Calculated properties

Within r²SCAN+rVV10, glassy Si–Te (35 at.% Si and 65 at.% Te) (remark: a learned potential made the glass; this method failed its lab check; its conductivities tend to be low) is found to have a thermal conductivity at 600 K from Allen-Feldman theory of 0.124 W/mK.

Within r²SCAN+rVV10, glassy Ti₀.₄₃Nb₀.₂₉Si₀.₂₈Ox (remark: a learned potential made the glass; this method failed its lab check; its conductivities tend to be low) is found to have a thermal conductivity at 600 K from Allen-Feldman theory of 1.06 W/mK.

glassy Hf₀.₆₁Ta₀.₁₇Zr₀.₁₇Pb₀.₀₅Ox was studied in r²SCAN+rVV10 (remark: a learned potential made the glass; this method failed its lab check; its conductivities tend to be low), where its thermal conductivity at 600 K from Allen-Feldman theory equals 0.916 W/mK.

glassy germanium-phosphorus-selenium (20 at.% Ge, 10 at.% P and 70 at.% Se) was studied in r²SCAN+rVV10 (remark: a learned potential made the glass; this method failed its lab check; its conductivities tend to be low), where its thermal conductivity at 100 K from Allen-Feldman theory equals 0.129 W/mK, its thermal conductivity at 150 K from Allen-Feldman theory equals 0.137 W/mK, its thermal conductivity at 200 K from Allen-Feldman theory equals 0.141 W/mK, its thermal conductivity at 250 K from Allen-Feldman theory equals 0.143 W/mK, its thermal conductivity at 400 K from Allen-Feldman theory equals 0.145 W/mK and its thermal conductivity at 500 K from Allen-Feldman theory equals 0.146 W/mK.

amorphous As22In18Se60 was studied in r²SCAN+rVV10 (remark: a learned potential made the glass; this method failed its lab check; its conductivities tend to be low), where its thermal conductivity at 100 K from Allen-Feldman theory equals 0.151 W/mK, its thermal conductivity at 150 K from Allen-Feldman theory equals 0.162 W/mK, its thermal conductivity at 200 K from Allen-Feldman theory equals 0.166 W/mK, its thermal conductivity at 250 K from Allen-Feldman theory equals 0.168 W/mK, its thermal conductivity at 400 K from Allen-Feldman theory equals 0.171 W/mK and its thermal conductivity at 500 K from Allen-Feldman theory equals 0.171 W/mK.

amorphous Si77H12N11 at 2.346 g/cm³ was studied in r²SCAN+rVV10 (remark: a learned potential made the glass; this method failed its lab check; its conductivities tend to be low), where its thermal conductivity at 100 K from Allen-Feldman theory equals 0.407 W/mK, its thermal conductivity at 150 K from Allen-Feldman theory equals 0.540 W/mK, its thermal conductivity at 200 K from Allen-Feldman theory equals 0.618 W/mK, its thermal conductivity at 250 K from Allen-Feldman theory equals 0.665 W/mK, its thermal conductivity at 400 K from Allen-Feldman theory equals 0.728 W/mK and its thermal conductivity at 500 K from Allen-Feldman theory equals 0.746 W/mK.

Within r²SCAN+rVV10, glassy Zn₀.₆₉In₀.₂Ga₀.₀₆Si₀.₀₅Ox (remark: a learned potential made the glass; this method failed its lab check; its conductivities tend to be low) is found to have a thermal conductivity at 600 K from Allen-Feldman theory of 0.816 W/mK.

Within r²SCAN+rVV10, glassy Zn₀.₅₆Si₀.₃Sn₀.₁₄Ox (remark: a learned potential made the glass; this method failed its lab check; its conductivities tend to be low) is found to have a thermal conductivity at 100 K from Allen-Feldman theory of 0.412 W/mK, a thermal conductivity at 150 K from Allen-Feldman theory of 0.529 W/mK, a thermal conductivity at 200 K from Allen-Feldman theory of 0.604 W/mK, a thermal conductivity at 250 K from Allen-Feldman theory of 0.655 W/mK, a thermal conductivity at 400 K from Allen-Feldman theory of 0.738 W/mK and a thermal conductivity at 500 K from Allen-Feldman theory of 0.765 W/mK.

Within r²SCAN+rVV10, glassy Ge–Sb–Te (31 at.% Ge, 11 at.% Sb and 58 at.% Te) (remark: a learned potential made the glass; this method failed its lab check; its conductivities tend to be low) is found to have a thermal conductivity at 100 K from Allen-Feldman theory of 0.152 W/mK, a thermal conductivity at 150 K from Allen-Feldman theory of 0.159 W/mK, a thermal conductivity at 200 K from Allen-Feldman theory of 0.161 W/mK, a thermal conductivity at 250 K from Allen-Feldman theory of 0.162 W/mK, a thermal conductivity at 400 K from Allen-Feldman theory of 0.163 W/mK and a thermal conductivity at 500 K from Allen-Feldman theory of 0.164 W/mK.

Within r²SCAN+rVV10, glassy In₀.₇₂Zn₀.₁₇Al₀.₁₁Ox (remark: a learned potential made the glass; this method failed its lab check; its conductivities tend to be low) is found to have a thermal conductivity at 100 K from Allen-Feldman theory of 0.441 W/mK, a thermal conductivity at 150 K from Allen-Feldman theory of 0.576 W/mK, a thermal conductivity at 200 K from Allen-Feldman theory of 0.669 W/mK, a thermal conductivity at 250 K from Allen-Feldman theory of 0.733 W/mK, a thermal conductivity at 400 K from Allen-Feldman theory of 0.829 W/mK and a thermal conductivity at 500 K from Allen-Feldman theory of 0.857 W/mK.

glassy Zr₀.₇₂Ta₀.₂₁Lu₀.₀₇Ox was studied in r²SCAN+rVV10 (remark: a learned potential made the glass; this method failed its lab check; its conductivities tend to be low), where its thermal conductivity at 600 K from Allen-Feldman theory equals 1.07 W/mK.

glassy In₀.₅₄Sn₀.₃₁Zr₀.₁₅Ox was studied in r²SCAN+rVV10 (remark: a learned potential made the glass; this method failed its lab check; its conductivities tend to be low), where its thermal conductivity at 600 K from Allen-Feldman theory equals 0.945 W/mK.